DFT results

Cd2SiO4 (Fddd)
functional: DFT-HSE06
calculated lowest direct bandgap: 3.32 eV

lithium antimonate (LiSbO3) (R-3)
functional: DFT-r2SCAN
calculated lowest direct bandgap: 4.00 eV